DFT results

## Mg2ZnCl6 (No. 162)
r2SCAN+rVV10 shifted to the HSE06 gap results
photon energy hν at the 1 per micron onset of direct absorption: 6.35 eV
theoretical blueshift of the absorption onset from the bandgap: 0.09 eV
photon energy hν at the 10 per micron onset of direct absorption: 6.75 eV
linear absorption coefficient (direct transitions, 589 nm): 0.00 per μm
limiting efficiency of a 0.5-micrometre-thick solar cell based on the direct absorption spectrum: 0.0 %

## LiPF (P-3m1)
r2SCAN+rVV10 shifted to the HSE06 gap results
photon energy hν at the 1 per micron onset of direct absorption: 3.03 eV
theoretical blueshift of the absorption onset from the bandgap: 0.28 eV
photon energy hν at the 10 per micron onset of direct absorption: 4.04 eV
linear absorption coefficient (direct transitions, 589 nm): 0.00 per μm
limiting efficiency of a 0.5-micrometre-thick solar cell based on the direct absorption spectrum: 3.8 %

## RbCa2Cl5 (Immm)
r2SCAN+rVV10 shifted to the HSE06 gap results
photon energy hν at the 1 per micron onset of direct absorption: 6.53 eV
theoretical blueshift of the absorption onset from the bandgap: 0.29 eV
photon energy hν at the 10 per micron onset of direct absorption: 7.30 eV
linear absorption coefficient (direct transitions, 589 nm): 0.00 per μm
limiting efficiency of a 0.5-micrometre-thick solar cell based on the direct absorption spectrum: 0.0 %

## C8H18N4O4 (P21/c)
r2SCAN+rVV10 shifted to the HSE06 gap results
photon energy hν at the 1 per micron onset of direct absorption: 4.69 eV
theoretical blueshift of the absorption onset from the bandgap: 0.11 eV
photon energy hν at the 10 per micron onset of direct absorption: 5.42 eV
linear absorption coefficient (direct transitions, 589 nm): 0.00 per μm
limiting efficiency of a 0.5-micrometre-thick solar cell based on the direct absorption spectrum: 0.0 %